compound  space group  system  functional  remark  result
Ir (iridium)  Fm-3m  randomly placed S atoms on Ir sites, 5.8 defects per 100 lattice sites  GGA-PBEsol  not fully relaxed  typical nearest-neighbour S–S separation 3.44 Å; typical interatomic distance from sulfur to the closest iridium atom 2.33 Å; typical nearest-neighbour Ir–Ir separation 2.68 Å
intact Si–Si bond near the interface between SiO2 and relaxed Si0.5Ge0.5(001)  -  0.5 Å into the Si0.5Ge0.5 from interface 1, at a site bonded to 1 Ge + 1 O + 2 Si, Fermi level at the VBM of Si0.5Ge0.5  HSE  one site in one model; not checked against measurements  E_f(0) vs. as-built neutral site 0.00 eV
gas-phase dissociative ionization e⁻ + Pd(NH2)(acac) → Pd(acac)⁺ + NH2 + 2 e⁻  -  acac: acetylacetonato  r²SCAN-D4//ωB97X-D3(BJ)  not checked against measurements  thermochemical reaction threshold ΔE(0 K) 9.58 eV
β-Si3N4  P63/m  O on N's site next to a vacancy of N, on the N site with 3 Si neighbours at a mean 1.73 Å and the N site with 3 Si neighbours at a mean 1.74 Å, net spin 0 μB at charge +2 and 1 μB at charge +1, in a metastable form at charge +2  HSE  one charge is never the lowest (negative U); the pair isn't bound at some charges; such barriers missed their lab check, and real ones can be far lower  Marcus barrier for electron capture in charge state +2 0.90 eV; classical thermal barrier for hole capture from the 1D configuration-coordinate model, starting charge state +1 0.04 eV; non-radiative hole-capture barrier by Marcus theory, starting from charge state +1 0.00 eV
hydroxylated (0001) surface of α-Al2O3 with a bridging OH coverage of 15.3 per nm²  -  ordered monolayer of the aminosilane C15H33NSi (O-H* + R-SiMe2(NMe2) → O-SiMe2R* + HNMe2, R = undec-10-enyl), grafting density 2.56 molecules/nm², 2 per simulation cell  rev-vdW-DF2  not checked against measurements  energy of reaction per attached molecule starting from the unfunctionalised substrate and the gas (negative if downhill) -0.94 eV; reaction energy per unit area relative to the uncoated surface and gas-phase molecules (negative = favorable) -2.4 eV/nm²
gas-phase dissociative electron attachment e⁻ + Mn(OH)(Me-amd) → Mn(Me-amd) + OH⁻  -  Me-amd: N,N'-dimethylacetamidinato  ωB97M-V//ωB97X-D3(BJ)  not checked against measurements  thermochemical reaction threshold ΔE(0 K) 2.79 eV
amorphous phase of CaMgSi2O6  -  one H2O molecule, single-cell bottleneck, center-to-nearest-atom distance 1.93 Å in the pristine glass, closest approach 1.53 Å between H and O, evaluated at the transition state  r²SCAN+rVV10  a learned potential made the glass; bonds of the glass change; for the intact gas, which may also react with the glass; a lower path may be missing  net charge of the molecule from Bader analysis -0.10 e; maximum intramolecular bond length d_max 1.022 Å; max. atomic displ. (host atoms) 1.09 Å; deformation energy of the glass 1.48 eV
Ti-substituted Pbca HfO2 (antipolar orthorhombic), Ti/(all cations) = 12.5%  -  epitaxially strained to the (111) plane of the polar phase at +2% biaxial strain, in its own lowest-energy orientation, single Hf28Ti4O64 SQS  r²SCAN  not checked against measurements  energy difference from the polar Pca2_1 film, E − E_film(Pca2_1) 19.4 meV per formula unit
β-carborundum  -  Au substitutional on Si (Au_Si), net spin moment: 2 μB for charge +1, 3 μB for charge 0  HSE  such energies were too low in their lab check  vertical emission energy for recombination of a conduction band electron with the defect in charge state +1 1.45 eV; E_abs for electron photoemission to the conduction band from q = 0 (vertical) 1.89 eV; vertical photoluminescence energy for hole capture at charge 0 0.34 eV; vertical photoionisation energy for hole release from charge state +1 0.78 eV
a-InZnO (In:Zn = 1:5)  -  O atom (neighbours Zn at 2.00 Å (which has 4 O), Zn at 2.00 Å (3 O), Zn at 2.14 Å (4 O), In at 2.22 Å (6 O); 3.25 Å from the defect) at an O vacancy (charge 0; the missing O was bonded to 4 Zn; nearest metals Zn at 1.6 Å, Zn at 1.8 Å, Zn at 1.8 Å, Zn at 2.2 Å and Zn at 2.7 Å)  LAK with a full core hole on r²SCAN geometries  such values missed their lab check; a learned potential made the glass; it may ionize in a larger cell  ΔE_onset (O K-edge XAS, relative to the same atom without the defect) -0.08 eV; O K-edge XAS centroid shift vs. the same atom in the defect-free structure 0.11 eV
cubic yttrium(III) oxide  Ia-3  Zr substitutional on Y adjacent to a Si substitutional on Y (Zr_Y–Si_Y), charge state -1, C1 symmetry  PBEsol at r²SCAN's lattice  -  mean Si–O distance (defect Si to 2 O neighbours) 1.733 Å
gallium vacancy in the vicinity of the interface between a pseudomorphic Al0.25Ga0.75N layer and GaN(0001)  -  4.2 Å into Al0.25Ga0.75N from interface 1, Ga-face (0001) GaN against Al0.25Ga0.75N, site bonded to 4 N  TASK  one site in one model; one charge is only metastable; the defect moves or rebonds away from this site; a broken-symmetry spin state; the same calculation in HSE06 missed its lab check  E(+2/+1) − EV, with EV of GaN -0.31 eV
a-InGaO (In:Ga = 3:1)  -  O atom (bonded to 4 In; 2.93 Å from the defect) at an O vacancy holding one H (charge +1; as H on metal; the missing O was bonded to 4 In; nearest metals In at 2.2 Å, In at 2.3 Å, In at 2.3 Å, In at 2.4 Å and In at 3.6 Å)  HSE06 on r²SCAN geometries  such values missed their lab check; a learned potential made the glass  ¹⁷O quadrupolar coupling constant C_Q -3.40 MHz
thermal ALD of Mo on Mo(110) from MoF6, then NH3  -  doses: 10 Pa for 2 s then 100 Pa for 10 s, with 5 s purges  a mean-field microkinetic model on RPBE//rev-vdW-DF2 (worse than guessing on published processes)  this model missed its lab check; no growth of Mo, with solid MoF3 favoured; that may be false, as this functional puts deposition too far uphill  net Mo atom uptake per ALD cycle at 100 °C 0.00 atoms/nm²
surface reaction PH3* → PH2* + H* over η2-CuAl(001) (Al/Cu termination, b < c < a setting)  -  -  rev-vdW-DF2  not checked against measurements  ΔE_rxn (species adsorbed separately) -0.79 eV
layered hexagonal (held flat) Zn0.67Mg0.33O with Ca on 4.17% of the cation sites  -  stress-free, one quasi-random Zn30Mg16Ca2O48 cell  HSE06 on r²SCAN+rVV10 geometries  not checked against measurements  relative energy (wurtzite phase = 0) 61.9 meV per formula unit
bixbyite indium sesquioxide  -  N substitutional on O adjacent to a Ga substitutional on In (N_O–Ga_In), charge +2, spin 1/2, on the In site with 6 O at a mean 2.19 Å, about C1 symmetry, nucleus: Ga with 4 O at 1.91 to 2.05 Å and 1 N at 1.92 Å, part of the defect, 1.92 Å from the atom with the most spin  HSE  the isotropic part lacks core polarization  smallest-magnitude principal value of the ⁶⁹Ga hyperfine tensor -93.9 MHz; middle principal value of A(⁶⁹Ga) by magnitude -102 MHz; ⁶⁹Ga principal hyperfine coupling constant (largest in magnitude) -104 MHz
rock-salt AlN co-doped with 37.5 at.% Mg and 12.5 at.% W (cation basis)  -  relaxed lattice parameters and positions (zero stress), one Al24Mg18W6N48 SQS, no configurational averaging  DFT-LDA  not checked against measurements  lattice parameter a 4.162 Å
originally adsorbate-free NiSi(010) (space group setting Pnma, shortest cell edge b) after an uptake of 21.3 F atoms/nm²  -  simulation cell with a 1.13 nm² cross-section parallel to the surface  r²SCAN+rVV10  a rebuilt layer, which a real surface needn't reach; from a provisional projection; the starting surface has a lower form  average ICOHP of intact back bonds to Ni and Si before modification, for surface Si that bonds to 3 added F -2.16 eV; modified-surface average ICOHP of uncleaved back bonds to nickel and silicon, for surface silicon bound to 3 of the introduced fluorine atoms -2.32 eV
gas-phase dissociative ionization e⁻ + SiMe(NMe2)2 → SiMe(NMe2) + NMe2⁺ (rearranged) + 2 e⁻  -  -  ωB97M-V//ωB97X-D3(BJ)  not checked against measurements  thermochemical reaction threshold ΔE(0 K) 7.86 eV
O diffusion along the coincidence interface of Al(111) with Ti-terminated TiN(111)  -  matched at 13:12 surface cells, rotated by 16.1°, TiN strained by -1.7% and -1.7%  r²SCAN  this method missed its lab check; an idealized interface  activation energy for diffusion along [-101] (including any defect formation energy) 1.08 eV; activation energy for diffusion along [1-21] (including any defect formation energy) 1.08 eV; activation energy in the easiest direction minus the bulk value -0.15 eV; lowest grain-boundary diffusion activation energy relative to bulk, including the segregation energy -0.59 eV
clean monoclinic ZrO2(-111) slab  -  C atom (bonded to 3 H and S) of intact adsorbed MeSH, coverage 0.75 × 10¹⁴ cm⁻²  PBEsol ΔSCF on r²SCAN+rVV10 geometries  its lab check passed, but had no case like this; at best metastable, as a reacted form is lower  BE(C 1s) relative to E_vac of the surface prior to adsorption (single-line experimental calibration) 290.80 eV
Au (gold)  Fm-3m  S on Au's site at the 1/2⟨110⟩ 60° dislocation, b = 1/2⟨110⟩, line direction ⟨110⟩, slip plane (111), defect spacing of 8.7 Å along the line  RPBE on PBEsol geometries  the same calculation in r2SCAN missed its lab check in other metals  binding energy to the dislocation (positive = attractive) 0.29 eV
pristine Co(0001)  -  ordered monolayer of the carboxylic acid C11H5F17O2 (R-COOH → RCOO* + ½ H2, R = 1H,1H,2H,2H-perfluorodecyl), grafting density 3.81 molecules/nm², 2 per simulation cell  optB88-vdW on rev-vdW-DF2 geometries  this kind of calculation missed its lab check; such changes were mostly too negative; noisy by about 0.05 eV  work function shift relative to the uncoated surface 0.73 eV
Si–N bond cleavage in the silicon oxynitride cluster model Si(OSiH3)2(NH2)-NHSiH3 by H3PO4 together with H3O⁺ in aqueous solution  -  reactants plus 3 explicit H2O, preformed etchant complex conc. 1 M, associative mechanism  LC-ωPBE-D3(BJ)/SMD//B3LYP-D4  this method missed its lab check; probably overstates the barrier, as another protonated group would leave first; ωB97M-V's Si-N barriers are far below those from measured etch rates  effective activation Gibbs energy at 25 °C (maximum rise above the lowest preceding minimum, reactants included) 23.7 kJ/mol; log10 of the Eyring rate constant per bond (s⁻¹) at 25 °C and 1 M preassociated etchant 8.6
fluorinated (-111) surface of monoclinic HfO2 with 18.3 F atoms per nm²  -  etch step *HfF4 + *O + HF(g) + HF(g) → *HfF4-F + *O-H + HF(g) (HF splitting its H-F bond over HfF4 and O, with a second HF as the proton's relay), site with one Hf atom initially bonded to three O (1.96, 1.98, 2.22 Å) and four F (2.01, 2.05, 2.14, 2.34 Å), 1.31 nm² surface cell  r²SCAN+rVV10  not checked against measurements; a better way to the gas may need less; the product is barely a minimum; the surface is metastable, as it has a lower form  desorption energy of the gaseous reaction product 0.56 eV
RhAl (rhodium aluminide)  Pm-3m  Sn diffusing by the vacancy mechanism, starting from an Sn_Rh–V_Rh pair, whose minimum-energy arrangement puts Sn on the Al sublattice  optB86b-vdW on r²SCAN geometries  not checked against measurements; an upper bound; activation energies built on it missed their lab check  activation energy for migration in three dimensions 3.32 eV; highest saddle-point energy for solute jumps, relative to the most stable solute–vacancy pair 0.98 eV
titanium-doped Hf0.5Zr0.5O2 in the polar Pca2_1 phase, Ti on 12.5% of cation sites  -  (111) film, 0% biaxial strain, Hf14Zr14Ti4O64 SQS cell, homogeneous polarization switching via the tetragonal phase  r²SCAN  not checked against measurements; the tetragonal structure is distorted  relative energy of the reversed state (initial state = 0, dopants not redistributed) 4.9 meV per formula unit; Ps = ΔP/2 along the c axis 49.1 μC/cm2
a-GaZnO (Ga:Zn = 5:1)  -  Ga atom (bonded to 4 O; 2.81 Å from the defect) at interstitial H (charge +1; as a hydroxyl; nearest metals Ga at 2.5 Å, Ga at 2.5 Å, Ga at 2.8 Å, Zn at 3.1 Å and Zn at 3.3 Å)  LAK on r²SCAN geometries  such values missed their lab check; a learned potential made the glass  ⁷¹Ga quadrupolar coupling constant C_Q -7.3 MHz
NbP (niobium monophosphide)  I4_1md  free-standing 0.67 nm thick (100) film, 4 atomic layers thick, top surface covered by an ordered chlorine overlayer at 2.6 atoms nm⁻²  RPBE on rescaled r²SCAN geometries  not checked against measurements  E_ads per Cl atom (vs. ½ Cl2, negative = exothermic, ZPE excluded) -3.31 eV
NiAl (nickel monoaluminide)  Pm-3m  under [210] uniaxial tensile stress  r²SCAN  past the first instability in r2SCAN  [001] lateral strain at a longitudinal tensile strain of 30% -9.7 %; [001] lateral strain at a longitudinal tensile strain of 32.5% -9.9 %; [001] lateral strain at a longitudinal tensile strain of 35% -10.1 %; [001] lateral strain at a longitudinal tensile strain of 37.5% -10.2 %; [001] lateral strain at a longitudinal tensile strain of 40% -10.3 %; [001] lateral strain at a longitudinal tensile strain of 42.5% -10.3 %
gas-phase dissociation Al(OH)(Me-amd)2 → Al(OH)(Me-amd) + Me-amd  -  Me-amd: N,N'-dimethylacetamidinato  ωB97M-V//ωB97X-D3(BJ)  not checked against measurements  bond dissociation energy at 0 K 4.86 eV